Si: silicon with 1 C, 1 O, 1 Si and 1 H added, structure 6c669b
functional: PBEsol
energy difference ΔE with respect to the starting configuration: 0.12 eV